First-principles data

With HSE06 on r²SCAN geometries, we obtain for germanium (space group Fd-3m) substitutionally doped with gallium to 8.1×10²⁰ atoms/cm³ (1.85 atomic percent) (periodically repeated neutral dopants, lattice constants fixed at the undoped r2SCAN values, no SOC, L-point conduction band edge) (remark: not checked against measurements) a shift of the valence band edge on doping (aligned at the host's cores) of 0.136 eV, a spectral weight kept by the valence band edge of 97 %, a share of the valence band edge on Ga of 3.1 %, a shift of the conduction band edge on doping (aligned at the host's cores) of 0.067 eV, a spectral weight kept by the conduction band edge of 98 % and a share of the conduction band edge on Ga of 0.9 %.

Calculations on SiGe (space group F-43m) doped with N to 1.5×10²¹ cm⁻³ (6.25% substitution of Si) (neutral dopants arranged periodically in an ordered alloy, fixed undoped r2SCAN cell, without spin-orbit interaction) with TASK on r²SCAN geometries (remark: not checked against measurements) yield a shift of the valence band edge on doping (aligned at the host's cores) of -0.115 eV, a spectral weight kept by the valence band edge of 88 % and a share of the valence band edge on N of 3.8 %.

Calculations on InGaZnO4 (R3m) with Tl on 11.1% of the In sites (1.4×10²¹ cm⁻³) (crystal with Ga and Zn in separate layers, periodic array of neutral dopants, at the undoped r2SCAN lattice, no spin-orbit coupling) with r2SCAN (remark: not checked against measurements) yield a shift of the valence band edge on doping (aligned at the host's cores) of 0.009 eV, a spectral weight kept by the valence band edge of 99 %, a share of the valence band edge on Tl of 0.2 %, a shift of the conduction band edge on doping (aligned at the host's cores) of -0.119 eV, a spectral weight kept by the conduction band edge of 98 % and a share of the conduction band edge on Tl of 7.4 %.

With r2SCAN, we obtain for Nb-doped InGaZnO4 (R3m, 25% of Ga sites substituted, 3.1×10²¹ cm⁻³) (host crystal with unmixed Ga and Zn layers at its undoped r2SCAN lattice constants, regularly spaced neutral dopants on sites with mirror symmetry only, without spin-orbit effects) (remark: not checked against measurements; another form is close in energy, and other methods may prefer it; dopant states pin the Fermi level, so the carrier count is an estimate) a shift of the valence band edge on doping (aligned at the host's cores) of -0.123 eV, a spectral weight kept by the valence band edge of 95 %, a share of the valence band edge on Nb of 0.9 %, a spin splitting of the valence band edge (minority minus majority) of 0.026 eV, a shift of the conduction band edge on doping (aligned at the host's cores) of 0.070 eV and a spectral weight kept by the conduction band edge of 90 %.

With r2SCAN, we obtain for SnO2 (P42/mnm) with Ta on 2.08% of the Sn sites (5.7×10²⁰ cm⁻³) (periodic array of neutral dopants, at the undoped r2SCAN lattice, no spin-orbit coupling) (remark: not checked against measurements) a shift of the valence band edge on doping (aligned at the host's cores) of -0.020 eV, a spectral weight kept by the valence band edge of 98 %, a share of the valence band edge on Ta of 0.0 %, a shift of the conduction band edge on doping (aligned at the host's cores) of 0.033 eV, a spectral weight kept by the conduction band edge of 99 % and a share of the conduction band edge on Ta of 0.6 %.

Calculations on SiGe (space group F-43m) doped with Tl to 1.5×10²¹ cm⁻³ (6.25% substitution of Ge) (neutral dopants arranged periodically in an ordered alloy, fixed undoped r2SCAN cell, without spin-orbit interaction) with TASK on r²SCAN geometries (remark: not checked against measurements) yield a shift of the valence band edge on doping (aligned at the host's cores) of 0.338 eV, a spectral weight kept by the valence band edge of 85 %, a share of the valence band edge on Tl of 9.6 %, a shift of the conduction band edge on doping (aligned at the host's cores) of 0.114 eV, a spectral weight kept by the conduction band edge of 96 % and a share of the conduction band edge on Tl of 3.3 %.

With LAK on r²SCAN+rVV10 geometries, we obtain for Mo-site-doped 2H-MoSe2 (P63/mmc) with an atomic ratio Ta/(Mo + Ta) of 2% (3.2×10²⁰ cm⁻³) (ordered uncharged dopants in a bulk layered crystal, r2SCAN+rVV10-optimized lattice of the undoped material, spin-orbit effects ignored) (remark: not checked against measurements) a shift of the valence band edge on doping (aligned at the host's cores) of 0.041 eV, a spectral weight kept by the valence band edge of 96 %, a share of the valence band edge on Ta of 1.8 %, a shift of the conduction band edge on doping (aligned at the host's cores) of 0.018 eV, a spectral weight kept by the conduction band edge of 98 % and a share of the conduction band edge on Ta of 0.2 %.

Calculations on germanium-doped GaAs (F-43m) with a dopant concentration of 3.4×10²⁰ atoms/cm³ (1.56% of the arsenic replaced) (without spin-orbit coupling, periodic arrangement of neutral dopant atoms, undoped bulk r2SCAN cell dimensions) with r2SCAN (remark: not checked against measurements) yield a shift of the valence band edge on doping (aligned at the host's cores) of 0.077 eV, a spectral weight kept by the valence band edge of 93 %, a share of the valence band edge on Ge of 4.5 %, a shift of the conduction band edge on doping (aligned at the host's cores) of 0.037 eV, a spectral weight kept by the conduction band edge of 98 % and a share of the conduction band edge on Ge of 0.4 %.

Calculations on silicon (space group Fd-3m) substitutionally doped with nitrogen to 3.9×10²⁰ atoms/cm³ (0.781 atomic percent) (non-SOC calculation, ordered array of charge-neutral dopants, undoped r2SCAN cell parameters, dopant point group 3m) with r2SCAN (remark: not checked against measurements; another form is close in energy, and other methods may prefer it) yield a shift of the valence band edge on doping (aligned at the host's cores) of -0.011 eV, a spectral weight kept by the valence band edge of 94 %, a share of the valence band edge on N of 1.0 %, a spin splitting of the valence band edge (minority minus majority) of -0.007 eV, a shift of the conduction band edge on doping (aligned at the host's cores) of -0.039 eV and a spectral weight kept by the conduction band edge of 52 %.

With r2SCAN, we obtain for phosphorus-doped SiGe (F-43m) with a dopant concentration of 3.7×10²⁰ atoms/cm³ (1.56% of the silicon replaced) (neutral dopants arranged periodically in an ordered alloy, fixed undoped r2SCAN cell, without spin-orbit interaction) (remark: not checked against measurements) a shift of the valence band edge on doping (aligned at the host's cores) of -0.026 eV, a spectral weight kept by the valence band edge of 99 %, a share of the valence band edge on P of 0.6 %, a shift of the conduction band edge on doping (aligned at the host's cores) of -0.038 eV, a spectral weight kept by the conduction band edge of 97 % and a share of the conduction band edge on P of 3.3 %.

Calculations on W-doped InGaZnO4 (R3m, 25% of In sites substituted, 3.1×10²¹ cm⁻³) (Ga and Zn on separate crystal planes, periodically arranged neutral dopants, cell fixed to the undoped r2SCAN one, spin-orbit interaction omitted) with LAK on r²SCAN geometries (remark: not checked against measurements; dopant states pin the Fermi level, so the carrier count is an estimate) yield a shift of the valence band edge on doping (aligned at the host's cores) of -0.018 eV, a spectral weight kept by the valence band edge of 98 %, a share of the valence band edge on W of 0.1 %, a spin splitting of the valence band edge (minority minus majority) of 0.006 eV, a shift of the conduction band edge on doping (aligned at the host's cores) of 0.101 eV and a spectral weight kept by the conduction band edge of 71 %.

Calculations on germanium (space group Fd-3m) substitutionally doped with carbon to 3.4×10²⁰ atoms/cm³ (0.781 atomic percent) (periodically repeated neutral dopants, lattice constants fixed at the undoped r2SCAN values, no SOC, L-point conduction band edge) with TASK on r²SCAN geometries (remark: not checked against measurements) yield a shift of the valence band edge on doping (aligned at the host's cores) of -0.010 eV, a spectral weight kept by the valence band edge of 98 %, a share of the valence band edge on C of 0.6 %, a shift of the conduction band edge on doping (aligned at the host's cores) of -0.070 eV, a spectral weight kept by the conduction band edge of 90 % and a share of the conduction band edge on C of 1.0 %.

With TASK on r²SCAN geometries, we obtain for Ge (Fd-3m) with Al on 0.781% of the Ge sites (3.4×10²⁰ cm⁻³) (periodic array of neutral dopants, at the undoped r2SCAN lattice, no spin-orbit coupling, conduction band edge taken at L) (remark: not checked against measurements) a shift of the valence band edge on doping (aligned at the host's cores) of 0.045 eV, a spectral weight kept by the valence band edge of 98 %, a share of the valence band edge on Al of 0.7 %, a shift of the conduction band edge on doping (aligned at the host's cores) of 0.031 eV, a spectral weight kept by the conduction band edge of 98 % and a share of the conduction band edge on Al of 0.2 %.

Calculations on Ge (Fd-3m) with Tl on 3.12% of the Ge sites (1.4×10²¹ cm⁻³) (periodic array of neutral dopants, at the undoped r2SCAN lattice, no spin-orbit coupling, conduction band edge taken at L) with HSE06 on r²SCAN geometries (remark: not checked against measurements) yield a shift of the valence band edge on doping (aligned at the host's cores) of 0.270 eV, a spectral weight kept by the valence band edge of 89 %, a share of the valence band edge on Tl of 6.3 %, a shift of the conduction band edge on doping (aligned at the host's cores) of 0.088 eV, a spectral weight kept by the conduction band edge of 93 % and a share of the conduction band edge on Tl of 2.0 %.

With LAK on r²SCAN+rVV10 geometries, we obtain for hexagonal WS2 (2H, P63/mmc) with 12.5% Nb occupancy of the W site (2.3×10²¹ Nb atoms/cm³) (ordered uncharged dopants in a bulk layered crystal, r2SCAN+rVV10-optimized lattice of the undoped material, spin-orbit effects ignored) (remark: not checked against measurements) a shift of the valence band edge on doping (aligned at the host's cores) of 0.236 eV, a spectral weight kept by the valence band edge of 94 %, a share of the valence band edge on Nb of 12 %, a shift of the conduction band edge on doping (aligned at the host's cores) of 0.104 eV, a spectral weight kept by the conduction band edge of 93 % and a share of the conduction band edge on Nb of 2.5 %.

With r2SCAN, we obtain for nitrogen-doped SiGe (F-43m) with a dopant concentration of 3.7×10²⁰ atoms/cm³ (1.56% of the germanium replaced) (ordered alloy, neutral dopants in a periodic supercell, undoped r2SCAN lattice parameters, 3m site symmetry, without SOC) (remark: not checked against measurements) a shift of the valence band edge on doping (aligned at the host's cores) of -0.025 eV, a spectral weight kept by the valence band edge of 93 %, a share of the valence band edge on N of 0.9 % and a spin splitting of the valence band edge (minority minus majority) of -0.008 eV.

With TASK on r²SCAN geometries, we obtain for Ge-doped Si (Fd-3m, 3.12 at.% substitutional Ge, 1.5×10²¹ cm⁻³) (without spin-orbit coupling, periodic arrangement of neutral dopant atoms, undoped bulk r2SCAN cell dimensions) (remark: not checked against measurements) a shift of the valence band edge on doping (aligned at the host's cores) of 0.017 eV, a spectral weight kept by the valence band edge of 99 %, a share of the valence band edge on Ge of 5.0 %, a shift of the conduction band edge on doping (aligned at the host's cores) of 0.008 eV, a spectral weight kept by the conduction band edge of 99 % and a share of the conduction band edge on Ge of 4.2 %.

With r2SCAN, we obtain for SiGe (space group F-43m) doped with P to 1.5×10²¹ cm⁻³ (6.25% substitution of Ge) (neutral dopants arranged periodically in an ordered alloy, fixed undoped r2SCAN cell, without spin-orbit interaction) (remark: not checked against measurements) a shift of the valence band edge on doping (aligned at the host's cores) of -0.116 eV, a spectral weight kept by the valence band edge of 97 %, a share of the valence band edge on P of 2.3 %, a shift of the conduction band edge on doping (aligned at the host's cores) of -0.110 eV, a spectral weight kept by the conduction band edge of 97 % and a share of the conduction band edge on P of 5.7 %.

With TASK on r²SCAN+rVV10 geometries, we obtain for W-site-doped 2H-WSe2 (P63/mmc) with an atomic ratio V/(W + V) of 2% (3.2×10²⁰ cm⁻³) (ordered uncharged dopants in a bulk layered crystal, r2SCAN+rVV10-optimized lattice of the undoped material, spin-orbit effects ignored) (remark: not checked against measurements) a shift of the valence band edge on doping (aligned at the host's cores) of 0.058 eV, a spectral weight kept by the valence band edge of 95 %, a share of the valence band edge on V of 6.3 %, a shift of the conduction band edge on doping (aligned at the host's cores) of 0.016 eV, a spectral weight kept by the conduction band edge of 99 % and a share of the conduction band edge on V of 2.3 %.

Calculations on GaAs (F-43m) with Te on 6.25% of the As sites (1.4×10²¹ cm⁻³) (periodic array of neutral dopants, at the undoped r2SCAN lattice, no spin-orbit coupling) with r2SCAN (remark: not checked against measurements) yield a shift of the valence band edge on doping (aligned at the host's cores) of -0.098 eV, a spectral weight kept by the valence band edge of 99 %, a share of the valence band edge on Te of 5.9 %, a shift of the conduction band edge on doping (aligned at the host's cores) of -0.033 eV, a spectral weight kept by the conduction band edge of 96 % and a share of the conduction band edge on Te of 1.7 %.

Calculations on germanium (space group Fd-3m) substitutionally doped with gallium to 2.0×10²⁰ atoms/cm³ (0.463 atomic percent) (periodically repeated neutral dopants, lattice constants fixed at the undoped r2SCAN values, no SOC, L-point conduction band edge) with TASK on r²SCAN geometries (remark: not checked against measurements) yield a shift of the valence band edge on doping (aligned at the host's cores) of 0.033 eV, a spectral weight kept by the valence band edge of 99 %, a share of the valence band edge on Ga of 0.8 %, a shift of the conduction band edge on doping (aligned at the host's cores) of 0.021 eV, a spectral weight kept by the conduction band edge of 99 % and a share of the conduction band edge on Ga of 0.3 %.

Calculations on heavily hafnium-doped SnO2 (P42/mnm) with 3.12% tin-site substitution (8.6×10²⁰ cm⁻³) (without spin-orbit coupling, periodic arrangement of neutral dopant atoms, undoped bulk r2SCAN cell dimensions) with TASK on r²SCAN geometries (remark: not checked against measurements) yield a shift of the valence band edge on doping (aligned at the host's cores) of -0.001 eV, a spectral weight kept by the valence band edge of 100 %, a share of the valence band edge on Hf of 0.0 %, a shift of the conduction band edge on doping (aligned at the host's cores) of 0.118 eV, a spectral weight kept by the conduction band edge of 97 % and a share of the conduction band edge on Hf of 0.6 %.

Calculations on 2H-MoS2 (P63/mmc) with Ta on 12.5% of the Mo sites (2.3×10²¹ cm⁻³) (bulk layered crystal, periodic array of neutral dopants, at the undoped r2SCAN+rVV10 lattice, no spin-orbit coupling) with TASK on r²SCAN+rVV10 geometries (remark: not checked against measurements) yield a shift of the valence band edge on doping (aligned at the host's cores) of 0.253 eV, a spectral weight kept by the valence band edge of 89 %, a share of the valence band edge on Ta of 8.7 %, a shift of the conduction band edge on doping (aligned at the host's cores) of 0.087 eV, a spectral weight kept by the conduction band edge of 87 % and a share of the conduction band edge on Ta of 0.9 %.

Calculations on Zr-doped ZnO (P63mc, 6.25% of Zn sites substituted, 2.6×10²¹ cm⁻³) (without spin-orbit coupling, periodic arrangement of neutral dopant atoms, undoped bulk r2SCAN cell dimensions) with r2SCAN (remark: not checked against measurements) yield a shift of the valence band edge on doping (aligned at the host's cores) of 0.043 eV, a spectral weight kept by the valence band edge of 67 %, a share of the valence band edge on Zr of 0.1 %, a shift of the conduction band edge on doping (aligned at the host's cores) of -0.114 eV, a spectral weight kept by the conduction band edge of 94 % and a share of the conduction band edge on Zr of 2.3 %.

With TASK on r²SCAN geometries, we obtain for indium-doped P6₃mc ZnO with 1.39% substitution on the zinc sublattice (5.9×10²⁰ dopant atoms/cm³) (without spin-orbit coupling, periodic arrangement of neutral dopant atoms, undoped bulk r2SCAN cell dimensions) (remark: not checked against measurements) a shift of the valence band edge on doping (aligned at the host's cores) of -0.013 eV, a spectral weight kept by the valence band edge of 98 %, a share of the valence band edge on In of 0.0 %, a shift of the conduction band edge on doping (aligned at the host's cores) of -0.116 eV, a spectral weight kept by the conduction band edge of 98 % and a share of the conduction band edge on In of 4.0 %.

Calculations on monoclinic β-Ga2O3 (C2/m) with 1.67% of the Ga atoms replaced by Sn (6.3×10²⁰ cm⁻³) (ordered array of neutral impurities, 6 nearest-neighbor O, pure host's r2SCAN lattice, local symmetry Cs, spin-orbit coupling neglected) with LAK on r²SCAN geometries (remark: not checked against measurements) yield a shift of the valence band edge on doping (aligned at the host's cores) of -0.026 eV, a spectral weight kept by the valence band edge of 98 %, a share of the valence band edge on Sn of 0.0 %, a shift of the conduction band edge on doping (aligned at the host's cores) of -0.063 eV, a spectral weight kept by the conduction band edge of 99 % and a share of the conduction band edge on Sn of 2.4 %.

With TASK on r²SCAN geometries, we obtain for tin-doped InAs (F-43m) with a dopant concentration of 5.6×10²⁰ atoms/cm³ (3.12% of the indium replaced) (periodically repeated neutral impurity, at the pure host's r2SCAN+rVV10 lattice constants, SOC not included) (remark: not checked against measurements) a shift of the valence band edge on doping (aligned at the host's cores) of -0.039 eV, a spectral weight kept by the valence band edge of 100 %, a share of the valence band edge on Sn of 0.5 %, a shift of the conduction band edge on doping (aligned at the host's cores) of -0.120 eV, a spectral weight kept by the conduction band edge of 96 % and a share of the conduction band edge on Sn of 3.6 %.

Calculations on magnesium-doped GaAs (F-43m) with a dopant concentration of 6.9×10²⁰ atoms/cm³ (3.12% of the gallium replaced) (without spin-orbit coupling, periodic arrangement of neutral dopant atoms, undoped bulk r2SCAN cell dimensions) with LAK on r²SCAN geometries (remark: not checked against measurements) yield a shift of the valence band edge on doping (aligned at the host's cores) of 0.058 eV, a spectral weight kept by the valence band edge of 98 %, a share of the valence band edge on Mg of 0.4 %, a shift of the conduction band edge on doping (aligned at the host's cores) of 0.060 eV, a spectral weight kept by the conduction band edge of 90 % and a share of the conduction band edge on Mg of 0.1 %.

Calculations on aluminum-doped SiGe (F-43m) with a dopant concentration of 3.7×10²⁰ atoms/cm³ (1.56% of the silicon replaced) (neutral dopants arranged periodically in an ordered alloy, fixed undoped r2SCAN cell, without spin-orbit interaction) with TASK on r²SCAN geometries (remark: not checked against measurements) yield a shift of the valence band edge on doping (aligned at the host's cores) of 0.064 eV, a spectral weight kept by the valence band edge of 97 %, a share of the valence band edge on Al of 1.2 %, a shift of the conduction band edge on doping (aligned at the host's cores) of 0.028 eV, a spectral weight kept by the conduction band edge of 99 % and a share of the conduction band edge on Al of 0.2 %.

Calculations on antimony-doped SiGe (F-43m) with a dopant concentration of 8.7×10²⁰ atoms/cm³ (3.7% of the silicon replaced) (neutral dopants arranged periodically in an ordered alloy, fixed undoped r2SCAN cell, without spin-orbit interaction) with TASK on r²SCAN geometries (remark: not checked against measurements) yield a shift of the valence band edge on doping (aligned at the host's cores) of -0.049 eV, a spectral weight kept by the valence band edge of 99 %, a share of the valence band edge on Sb of 3.4 %, a shift of the conduction band edge on doping (aligned at the host's cores) of -0.082 eV, a spectral weight kept by the conduction band edge of 98 % and a share of the conduction band edge on Sb of 4.2 %.

With HSE06 on r²SCAN geometries, we obtain for antimony-doped SiGe (F-43m) with a dopant concentration of 3.7×10²⁰ atoms/cm³ (1.56% of the silicon replaced) (neutral dopants arranged periodically in an ordered alloy, fixed undoped r2SCAN cell, without spin-orbit interaction) (remark: not checked against measurements) a shift of the valence band edge on doping (aligned at the host's cores) of -0.020 eV, a spectral weight kept by the valence band edge of 100 %, a share of the valence band edge on Sb of 1.2 %, a shift of the conduction band edge on doping (aligned at the host's cores) of -0.042 eV, a spectral weight kept by the conduction band edge of 99 % and a share of the conduction band edge on Sb of 2.8 %.

With LAK on r²SCAN geometries, we obtain for 4H-SiC (P63mc) with Ge on 2.08% of the Si sites (1.0×10²¹ cm⁻³) (periodic array of neutral dopants, site beside 4 C (hexagonal), at the undoped r2SCAN lattice, site symmetry 3m, no spin-orbit coupling) (remark: not checked against measurements; another form is close in energy, and other methods may prefer it) a shift of the valence band edge on doping (aligned at the host's cores) of 0.006 eV, a spectral weight kept by the valence band edge of 99 %, a share of the valence band edge on Ge of 0.8 %, a shift of the conduction band edge on doping (aligned at the host's cores) of 0.017 eV, a spectral weight kept by the conduction band edge of 99 % and a share of the conduction band edge on Ge of 1.2 %.